formula & space group & case & functional & remark & net magnetic moment μ [μB per atom] \\
\hline
Ba2CuOsO6 & I4/m, no. 87 & under biaxial strain of -3% in the (001) plane & HSE & doubtful: the run may have ended in a false, metastable or unconverged electronic or spin state & 0.10 \\
MnZnGa4O8 & F-43m, no. 216 & (111) in-plane biaxial strain of +2%, no out-of-plane cell relaxation & HSE & - & 0.36 \\